Computed values

GGA-PBEsol run on (110) YSc2Ir3 surface (P4/mmm), thickness t = 6.8 Å finished: surface energy = 1.85 J/m²
r²SCAN run on (10-10) LuAgSn surface (P6_3mc), thickness t = 8.0 Å finished: surface energy = 1.33 J/m²
r²SCAN run on (11-20) PtCu3 surface (R-3m), thickness t = 6.6 Å finished: surface energy = 1.87 J/m²
r²SCAN run on (100) TiFe2Al5 surface (I4/mmm), thickness t = 7.8 Å finished: surface energy = 1.82 J/m²
PET-OMAD-S (machine-learned potential) run on MgTaRh2 (I4/mmm), (100) surface, 8.4 Å film finished: surface energy = 1.85 J/m²
HSE run on Mg2YNi (Cmcm), (010) surface, 9.9 Å film (remark: doubtful: it includes the strain energy of another functional's geometry) finished: surface energy = 0.94 J/m²
r²SCAN+D4 run on Rb2Cd2OSe2 (C2/m), (010) surface, 6.4 Å film (remark: doubtful: it includes the strain energy of another functional's geometry) finished: surface energy = 0.50 J/m²
GGA-PBEsol run on (100) Cd4SnSe5 surface (I4/mmm), thickness t = 8.0 Å finished: surface energy = 0.36 J/m²
r²SCAN run on Nb5W2 (I4/mmm), (100) surface, 6.4 Å film finished: surface energy = 3.09 J/m²
SevenNet-l3i5 (machine-learned potential) run on WRhNi6 (I4/mmm), (100) surface, 7.3 Å film finished: surface energy = 2.14 J/m²
WC run on (110) Ca2GaSi surface (Amm2), thickness t = 8.9 Å (remark: doubtful: it includes the strain energy of another functional's geometry) finished: surface energy = 0.89 J/m²
HSE run on (100) PdAu4In surface (C2/m), thickness t = 4.3 Å (remark: doubtful: it includes the strain energy of another functional's geometry) finished: surface energy = 1.00 J/m²